[DFT-PBEsol] Al4GeSb2Se (I-42m, tetragonal): lowest zone-center optical phonon frequency (negative if imaginary) = 68.65 cm-1
[RPA@PBEsol] Ni5Cu (P4/mmm, tetragonal) (remark: doubtful: it includes the strain energy of another functional's geometry): formation energy from the elements = 0.0 eV per atom
[DFT-HSE06] Lu6MoO12 (R-3), on the lattice of Sc6MoO12: average nearest-neighbor distance = 1.997 Å, average distance from the Lu site to its 6 nearest neighbors = 2.159 Å
[HSE06+D3] MoF6 (P-31m, trigonal), at 0.5 GPa: a = 4.984 Å, c = 4.698 Å, density ρ = 3.449 g/cm3, average nearest-neighbor distance = 1.821 Å, shortest Mo nearest-neighbour distance = 1.821 Å, longest Mo–X distance (X = first-shell neighbor) = 1.821 Å; vs measured: MoF6 (orthorhombic, Pnma) at ambient pressure: density = 3.519 g/cm³ (77.16 K)
[RPA@r²SCAN] ScNbO4 (I41/a, tetragonal): formation energy from the elements = -3.3 eV per atom
[GAM] ordered Zr0.75Ti0.25PtPd2 (I4/mmm, tetragonal): density of states N(E) averaged over approximately E_F ± 0.4 eV = 0.754 states/eV per atom
[PET-OMat-S (machine-learned potential)] Cu2InBSe4 (Ama2): bulk modulus K = 63 GPa
[DFT-PBEsol] Fe5S6 (P-31c, trigonal): calculated E_g = 0.0 eV
[DFT-PBEsol] Co5Ag3 (Pmm2, orthorhombic), same cell size and shape as Co5Pd3: average nearest-neighbor distance = 2.459 Å, average distance from the Ag site to its 12 nearest neighbors = 2.607 Å
[DFT (LDA)] FeCoPI, nanosheet, isotropic in-plane strain of +1% (remark: doubtful): workfunction = 3.3 eV
[DFT-r2SCAN] WIr2Co (Cmcm, orthorhombic): a = 5.418 Å, b = 9.333 Å, c = 4.289 Å, density ρ = 19.21 g/cm3, average nearest-neighbor distance = 2.624 Å, minimum W–neighbor distance d_min = 2.625 Å
[DFT-r2SCAN] ZrMo2CrN4 (P3m1, trigonal): reflectance R at λ = 589 nm = 59.83 %, 589 nm refractive index = 2.520, extinction coefficient k at 589 nm = 3.565, 193 nm refractive index = 2.389, extinction coefficient k at 193 nm = 1.773